{"formula": "amorphous In-Zn mixed oxide with a molar In-to-Zn ratio of 1:1", "case": "O atom (of a hydroxyl; neighbours Zn at 1.99 Å (which has 4 O), Zn at 2.02 Å (5 O), Zn at 2.08 Å (4 O); H at 0.985 Å; 0.99 Å from the defect) at interstitial H (charge -1; as a hydroxyl; nearest metals In at 2.2 Å, Zn at 2.3 Å, Zn at 2.3 Å, Zn at 2.5 Å and Zn at 2.8 Å)", "xc": "r2SCAN", "remark": "not checked against measurements; a learned potential made the glass; it may ionize in a larger cell; metals trap two of the electrons, and in HSE06 such forms are almost never as stable as charge +1; without the cell's charged background, about 0.2 eV higher per unit of positive charge; with the core hole its sign may differ", "initial-state oxygen 1s core-electron binding energy minus its mean value in the film without defects [eV]": 1.22, "defect-induced initial-state shift in the O 1s binding energy of the same atom [eV]": 0.94}
{"formula": "In-Ga-Zn oxide (amorphous, 2:3:1 metal atomic ratio)", "case": "O atom (bonded to 3 Ga; to 1 In and 3 Ga without the defect; 3.48 Å from the defect) at an O vacancy holding one H (charge +1; as H on metal; the missing O was bonded to 1 In, 2 Ga and 1 Zn; nearest metals Ga at 2.0 Å, Zn at 2.1 Å, In at 2.3 Å, Ga at 2.4 Å and Ga at 3.4 Å)", "xc": "r2SCAN", "remark": "such values missed their lab check; a learned potential made the glass; includes a lasting rearrangement of the glass", "C_Q(¹⁷O) [MHz]": 3.89, "EFG tensor asymmetry": 0.75}
{"formula": "polar Pca2₁ orthorhombic Hf0.5Zr0.5O2", "case": "coherent with the (011) plane of the polar phase at -3% biaxial strain, in its own most stable orientation, one SQS supercell (Hf16Zr16O64)", "xc": "HSE06 on r²SCAN+rVV10 geometries", "remark": "not checked against measurements", "energy above the polar Pca2_1 film [meV per formula unit]": 0.0}
{"formula": "post-reaction complex of the ligand exchange NbH3F2 + AlH3 → NbH4F + AlH2F in the gas phase", "case": "multiplicity = 1", "xc": "ωB97X-D3(BJ)", "d(Al–F) for the bond formed by the reaction [Å]": 1.65, "Mayer bond index of the Al-F bond that the reaction creates": 1.09}